Within PBEsol+DMFT, a neutral zirconium-on-cobalt antisite (site 1 of 4) in Zr$_{3}$Co$_{8}$Ni [Cm, #8] (36-atom cell) is found to have a max. long-lived d moment (PM state) of 0.432 Bohr magnetons and a largest instantaneous d-shell moment m$_{inst}$ of 1.505 Bohr magnetons. HfTa$_{2}$MoC$_{4}$ [C2/m, #12] was studied in DFT (r2SCAN), where its formation energy per atom equals -0.7 eV atom⁻¹. Within DFT (r2SCAN), a (110)-oriented Pt$_{3}$AuZn$_{2}$ surface [P4/mmm, #123] (4.0 Å film) is found to have an E$_{surf}$ of 1.7 J m-2. Within DFT-PBEsol, Ti$_{2}$Ru$_{3}$Sb$_{2}$ [R3m, #160] is found to have an elastic tensor component C$_{13}$ of 129.9 GPa, an elastic tensor component C$_{33}$ of 312.2 GPa, an elastic tensor component C$_{44}$ of 82.79 GPa, a Poisson's ratio (Hill) of 0.301, a longitudinal sound speed in the polycrystalline material of 5.849 km/s and a polycrystalline shear wave velocity of 3.118 km/s. A neutral hydrogen interstitial in Hf$_{3}$SnSe$_{8}$ [P2/m, #10] (24-atom cell, from the pure elements) was studied in N12 (remark: doubtful: it includes the strain energy of another functional's geometry), where its ΔE$_{f}$ equals 0.3 eV. Within mBEEF, a (10-10) slab of MgPd$_{3}$Cu$_{2}$ (about 7 Å thick ({211} on the underlying cubic axes)) (remark: doubtful) is found to have a workfunction of 4.7 eV. ordered W$_{0.25}$Mo$_{0.75}$Se$_{1.5}$Te$_{0.5}$ [Cm, #8] was studied in r2SCAN+D3(BJ), where its length of lattice vector a equals 27.39 Å, its b equals 3.359 Å and its c lattice constant equals 5.808 Å. K4HfTi3S8 [R-3m] was studied in PET-MAD-S 1.6 (machine-learned potential), where its elastic tensor component C$_{44}$ equals 36.98 GPa, its Γ-point frequency of the computational cell's topmost phonon branch equals 363.1 cm⁻¹, its E$_{mix}$ (ref. KHfS$_{2}$ and KTiS$_{2}$, both R-3m) equals -11.73 meV/atom, its Poisson's ratio (Hill) equals 0.257, its longitudinal sound speed in the polycrystalline material equals 5.396 km/s and its polycrystalline shear wave velocity equals 3.088 km/s. Within DFT-PBEsol, Sr$_{6}$As$_{2}$PAt$_{3}$ [C2/m, #12] is found to have a m$_{h}$* (harmonic average over directions) of 0.489 m_e, an isotropic shear modulus μ (Hill approximation) of 17.75 GPa, a modulus of elasticity (Hill average) of 44.35 GPa, a Γ-point frequency of the computational cell's topmost phonon branch of 227.3 cm⁻¹, an E$_{mix}$ (ref. Sr$_{2}$PAt and Sr$_{2}$AsAt, both R-3m) of 0.443 meV/atom and a Poisson's ratio (Hill) of 0.249. Within DFT-PBEsol, a (11-20)-oriented Pd$_{2}$NiSb$_{6}$ surface [P-31m, #162] (13.2 Å film) is found to have a DOS within ~0.2 eV of E$_{F}$ of 0.425 states/eV per atom. Aluminum substituting for zinc in Mg$_{3}$Pt$_{3}$Zn$_{2}$ [P6$_{3}$/mcm, #193] (1 in 8) was studied in hybrid DFT (HSE06), where its DOS within ~0.4 eV of E$_{F}$ equals 0.314 states/eV per atom. CdGa$_{2}$HfO$_{6}$ [P-3m1, #164] was studied in DFT (r2SCAN), where its atomic volume equals 12 Å³ per atom.